When the product complex of the gas-phase abstraction Ru(CH2CHCHCH2)(PhEt) + OH → Ru(cyclo[C(CHCH3)CHCHCHCHCH])(CH2CHCHCH2) + H2O (doublet; PhEt: ethylbenzene) is calculated with ωB97M-V//ωB97X-D3(BJ) (remark: not checked against measurements), the enthalpy at 298 K relative to the separated reactants is -135.6 kJ/mol.
When a vacancy of O in monoclinic HfO2 (space group P21/c) (charge -1, spin 1/2, on the O site with 4 Hf at a mean 2.20 Å, about C1 symmetry, nucleus: Hf with 6 O at 2.02 to 2.29 Å, 3.27 Å from the atom with the most spin) is calculated with DD-PBE0 on HSE06 geometries, the net spin on the atom (in its Voronoi cell) is 0.104 electrons.
When a surface Si atom (bonded to H and 2 Si, and to S of the adsorbate; 0.1 Å above the adsorbate-free surface's top heavy atom; one of 2 alike) beside adsorbed atomic S on Si(100)-(2×1):H with H–Si–Si–H dimers (coverage 0.85 per nm²) is calculated with r²SCAN+rVV10 (remark: a bond of the surface opens), the bond length Si-H is 1.49 Å, the bond length Si-Si is 2.35 Å and the bond length Si-S (to the adsorbate) is 2.16 Å.
When a N substitutional on O in theta-Al$_2$O$_3$ (charge +2, spin 1/2, on the O site with 3 Al at a mean 1.83 Å, about C1 symmetry, nucleus: Al with 5 O at 1.85 to 2.01 Å and 1 N at 2.08 Å, 2.08 Å from the atom with the most spin) is calculated with PBEsol on HSE06 geometries (remark: the isotropic part lacks core polarization), the isotropic ²⁷Al hyperfine coupling a is -11.9 MHz and the axial ²⁷Al hyperfine coupling b (A∥ = a + 2b) is 1.23 MHz.